DFT results

compound  system  method  remark  result
Ru(EtCp)2 adsorbed on fluorinated rutile SnO2(110), with 4.7 terminal F and 4.7 bridging F per nm²  molecularly adsorbed at 0.78 per nm²  rev-vdW-DF2//r2SCAN+rVV10  not checked against measurements; the gap nearly closes, so it's sensitive to the cell and method; depends on the slab's thickness  adsorption energy (negative if bound) -1.91 eV
Ta(NMe2)5 adsorbed on hydroxylated monoclinic HfO2(001), with 7.6 bridging OH per nm²  coverage 0.95 per nm², intact  ωB97M-V//r2SCAN+rVV10  not checked against measurements  adsorption energy (negative if bound) -1.34 eV
Ir(CH2CHCH2)(CO)3 adsorbed on Ir(211) precovered with 7.7 O per nm²  1.82 nm² cell  RPBE//rev-vdW-DF2  the same calculation in rev-vdW-DF2 missed its lab check on clean surfaces; an adsorbed state may be short-lived; it may split as it lands  adsorption energy (negative if bound) 0.53 eV; change in adsorption energy from the clean surface (positive if weaker) 2.25 eV
CO on the Si-terminated RhSi(011) surface (MnP type, axes b < a < c) with a precoverage of 3.8 Cl per nm²  supercell area of 1.58 nm²  optB88-vdW//rev-vdW-DF2  the same calculation in rev-vdW-DF2 missed its lab check on clean surfaces  adsorption energy (negative if bound) -1.37 eV; change in adsorption energy from the clean surface (positive if weaker) -0.13 eV
CH3CH2I adsorbed on a (111) rhodium surface already carrying 1.9 ethylcyclopentadienyl ligands per square nanometer  supercell area of 1.57 nm²  optB88-vdW//rev-vdW-DF2  the same calculation in rev-vdW-DF2 missed its lab check on clean surfaces  adsorption energy (negative if bound) -1.17 eV
CH3(ads) on NbSi2(10-12) with Si termination and a precoverage of 13.7 Si/nm²  supercell area of 1.53 nm²  r2SCAN+rVV10//rev-vdW-DF2  the same calculation in rev-vdW-DF2 missed its lab check on clean surfaces; the surface itself rearranges; the layer rearranges into a higher form than its reference, and a lower one may exist; the layer has a lower arrangement that the search missed  adsorption energy (negative if bound) -2.85 eV; change in adsorption energy from the clean surface (positive if weaker) -0.33 eV
SiH2I2* on Ni/Si-terminated NiSi(111) bearing 1.9 pre-adsorbed 1-dimethylamino-2-propoxide (dmap) ligands per nm²  1.54 nm² cell, dmap: 1-dimethylamino-2-propoxide  RPBE//rev-vdW-DF2  the same calculation in rev-vdW-DF2 missed its lab check on clean surfaces; the layer has a lower arrangement that the search missed  adsorption energy (negative if bound) 0.16 eV
SiH2I2 adsorbed on Si0.5Ge0.5(100)-(2×1), with one Cl on each dimer atom  coverage 0.82 per nm², intact  ωB97M-V//r2SCAN+rVV10  not checked against measurements; one random arrangement of the alloy; at best metastable, as a reacted form is lower in r2SCAN+rVV10  adsorption energy (negative if bound) -0.39 eV
CH3CH(CH3)NCHCH3 adsorbed on Al/Cu-terminated θ-CuAl2(101)  -  rev-vdW-DF2  this method missed its lab check  adsorption energy (negative if bound) -1.29 eV; formation energy (against CH4(g), NH3(g) and H2(g)) 3.23 eV
SiH3Cl adsorbed on Ni-terminated δ-Ni2Si(100) (axes b < a < c) precovered with 5.7 Cl per nm²  supercell area of 1.05 nm²  RPBE//rev-vdW-DF2  the same calculation in rev-vdW-DF2 missed its lab check on clean surfaces; the layer rearranges into a higher form than its reference, and a lower one may exist  adsorption energy (negative if bound) -0.45 eV
CH4 adsorbed on β-Si3N4(0001) with 6.0 Si-H and 6.0 NH per nm²  coverage 0.67 per nm², intact  HSE06-D3//r2SCAN+rVV10  not checked against measurements  adsorption energy (negative if bound) -0.20 eV
HfCp(NMe2)3 adsorbed on fluorinated anatase TiO2(101), with 5.2 terminal F and 5.2 bridging F per nm²  molecularly adsorbed at 0.86 per nm²  RPBE-D3//r2SCAN+rVV10  not checked against measurements; the gap nearly closes, so it's sensitive to the cell and method  adsorption energy (negative if bound) -1.50 eV
Al(C2H5)3 adsorbate on the Al termination of Al3Ta(110) with an existing C2H5 adlayer (5.0 C2H5 nm⁻²)  supercell area of 1.4 nm²  optB88-vdW//rev-vdW-DF2  the same calculation in rev-vdW-DF2 missed its lab check on clean surfaces; it may split as it lands  adsorption energy (negative if bound) -0.79 eV
Si2Cl6 adsorbed on Si-terminated CoSi2(111) precovered with 2.7 (EtCp) per nm²  1.49 nm² cell  RPBE//rev-vdW-DF2  the same calculation in rev-vdW-DF2 missed its lab check on clean surfaces  adsorption energy (negative if bound) 0.37 eV
SiH4 on acac-precovered Ru(10-15) (1.8 acac/nm²)  1.69 nm² cell, acac: acetylacetonate  RPBE//rev-vdW-DF2  the same calculation in rev-vdW-DF2 missed its lab check on clean surfaces; an adsorbed state may be short-lived; it may split as it lands  adsorption energy (negative if bound) -2.03 eV
Si2Cl6 adsorbate on the Si termination of Mo3Si(110) with an existing N(CH3)2 adlayer (3.0 N(CH3)2 nm⁻²)  supercell area of 1.35 nm²  rev-vdW-DF2  this method missed its lab check on clean surfaces  adsorption energy (negative if bound) -0.45 eV
NO adsorbed on bare bixbyite In2O3(111)  coverage 0.56 per nm², intact  r2SCAN+rVV10  not checked against measurements; a self-trapped state could be lower; the gap nearly closes, so it's sensitive to the cell and method  adsorption energy (negative if bound) -0.81 eV
AlCl3 on the Al/Ni-terminated (110) surface of NiAl at an initial PF3 coverage of 3.2 nm⁻²  supercell area of 0.94 nm²  r2SCAN+rVV10//rev-vdW-DF2  the same calculation in rev-vdW-DF2 missed its lab check on clean surfaces  adsorption energy (negative if bound) -1.64 eV; change in adsorption energy from the clean surface (positive if weaker) 0.19 eV
WBr5 adsorbed on Si-terminated tetragonal WSi2(112) precovered with 6.4 Cl per nm²  1.24 nm² cell  rev-vdW-DF2  this method missed its lab check on clean surfaces; the surface itself rearranges; the layer rearranges into a higher form than its reference, and a lower one may exist; the layer has a lower arrangement that the search missed; may include a further rebuilding of the surface  adsorption energy (negative if bound) -0.69 eV
SiH4 adsorbate on the Si termination of NiSi2(111) with an existing CO adlayer (7.8 CO nm⁻²)  supercell area of 1.15 nm²  optB88-vdW//rev-vdW-DF2  the same calculation in rev-vdW-DF2 missed its lab check on clean surfaces; the surface itself rearranges; the layer rearranges into a lower form than its reference; an adsorbed state may be short-lived; the layer has a lower arrangement that the search missed; the layer is metastable  adsorption energy (negative if bound) -0.42 eV; change in adsorption energy from the clean surface (positive if weaker) -0.16 eV
MoBr4 adsorbed on the Mo-precovered (19.4 nm⁻²), Si-terminated (112) surface of tetragonal MoSi2  supercell area of 1.24 nm²  optB88-vdW//rev-vdW-DF2  the same calculation in rev-vdW-DF2 missed its lab check on clean surfaces; a bond is so stretched that an adsorbate may be little more than its pieces; an adsorbed state may be short-lived; it may split as it lands  adsorption energy (negative if bound) -7.88 eV
pyridine adsorbed on GaN(0001), with three Cl for every four top Ga atoms  coverage 0.95 per nm², intact  rev-vdW-DF2//r2SCAN+rVV10  not checked against measurements; the slab has an unscreened polarization field  adsorption energy (negative if bound) -0.35 eV
octafluorocyclobutane adsorbed on fluorinated bixbyite Y2O3(111), with 3.1 bridging F per nm²  molecularly adsorbed at 0.52 per nm²  RPBE-D3//r2SCAN+rVV10  not checked against measurements  adsorption energy (negative if bound) -0.28 eV
O3 adsorbed on fluorinated rutile GeO2(110) with 5.6 terminal and 5.6 bridging F per nm²  molecularly adsorbed at 0.93 per nm²  RPBE-D3//r2SCAN+rVV10  not checked against measurements; depends on the slab's thickness  adsorption energy (negative if bound) -0.15 eV